According to PET-MAD-S 1.6 (machine-learned potential), the (100) surface plane of PdCuGa [No. 107] (t_film = 7.7 Å) has a surface energy σ of 1.56 J/m2.
According to PBEsol+SOC, the (100) surface plane of UBC [No. 63] (t_film = 9.0 Å) (remark: doubtful: it includes the strain energy of another functional's geometry) has a surface energy σ of 2.94 J/m2.
At the r²SCAN level, the (100) surface plane of CaCu₂GeSe₄ [No. 121] (t_film = 15.2 Å) shows a surface energy σ of 0.65 J/m2.
According to MACE-MPA-0 (machine-learned potential), the (110) surface plane of ZrCoNiZn [No. 216] (t_film = 8.5 Å) has a surface energy σ of 1.56 J/m2.
According to PET-OMat-S (machine-learned potential), the (10-10) surface plane of Mg₃CuAl₃Ge₂ [No. 189] (t_film = 11.6 Å) has a surface energy σ of 0.75 J/m2.
At the PBEsol level, the (111) surface of Co8N [Fm-3m] (16.4 Å film) shows a surface energy σ of 2.58 J/m2.
According to BLYP, the (110) surface plane of MgScRhPd [No. 216] (t_film = 11.2 Å) (remark: doubtful: it includes the strain energy of another functional's geometry) has a surface energy σ of 1.02 J/m2.
According to HSE12, the (100) surface plane of CsCaMnCl₆ [No. 5] (t_film = 10.4 Å) (remark: doubtful: it includes the strain energy of another functional's geometry) has a surface energy σ of 0.14 J/m2.
At the r2SCAN+D3(BJ) level, the (10-11) surface plane of Pd₂AgSn₄ [No. 166] (t_film = 11.2 Å) shows a surface energy σ of 0.92 J/m2.
According to BEEF-vdW, the (001) surface of Ag4Zn2Ga5 [C2/m] (6.3 Å film) (remark: doubtful: it includes the strain energy of another functional's geometry) has a surface energy σ of 0.64 J/m2.
At the SevenNet-0 (machine-learned potential) level, the (100) surface plane of Sc₂Si₃ [No. 43] (t_film = 9.0 Å) shows a surface energy σ of 1.02 J/m2.
At the PBEsol level, the (010) surface plane of ordered Hf₀.₅Zr₀.₅Ge [No. 26] (t_film = 10.7 Å) shows a surface energy σ of 2.31 J/m2.
At the PET-OMat-S (machine-learned potential) level, the (110) surface plane of TiNbWAl [No. 216] (t_film = 11.2 Å) shows a surface energy σ of 2.09 J/m2.
At the HSE06 level, the (100) surface plane of Hf₂Rh₂Au [No. 127] (t_film = 3.7 Å) (remark: doubtful: it includes the strain energy of another functional's geometry) shows a surface energy σ of 1.89 J/m2.
According to PET-OMat-S (machine-learned potential), the (010) surface plane of Mn₆Co₅Ge [No. 65] (t_film = 12.1 Å) has a surface energy σ of 2.34 J/m2.
At the LDA level, the (11-20) surface of TaCoNiSi3 [R3m] (9.6 Å film) (remark: doubtful: it includes the strain energy of another functional's geometry) shows a surface energy σ of 2.25 J/m2.